First-principles data

When Y2Zn4GaAl3 in P-4m2 is calculated with DFT (r2SCAN), the zz component of the Y electric-field-gradient tensor in its principal axis system is 4.20 ×10²¹ V/m², the asymmetry parameter of the electric field gradient at Y is 0.24, the zz component of the Ga electric-field-gradient tensor in its principal axis system is -3.68 ×10²¹ V/m², the asymmetry parameter of the electric field gradient at Ga is 0.00, the magnitude of C_Q(Ga) is 15.2 MHz and the highest Ga NQR frequency is 7.61 MHz.
When NiMn2O4 in Imma is calculated with GW (G0W0@r²SCAN), the theoretical band gap is 1.1 eV.
We ran DFT (r2SCAN) on Mg5RhAg in P4/mmm and found that its imaginary part of the dielectric constant due to interband transitions at 3 eV is 8.0 and its imaginary part of the dielectric constant due to interband transitions at 5 eV is 2.2.
When AuInTe2 in Pccm is calculated with r²SCAN+rVV10 shifted to the HSE06 gap, the real part of the refractive index for E ∥ a at 589 nm is 3.42, the b-axis refractive index at 589 nm is 3.77 and the index of refraction for c-polarized light (589 nm) is 3.60. Experiment gives AuInTe2 (amorphous) a refractive index of 3.8 (film, at 650 nm). Experiment gives AuInTe2 (chalcopyrite, I-42d) a refractive index of 3.3 (film, at 650 nm).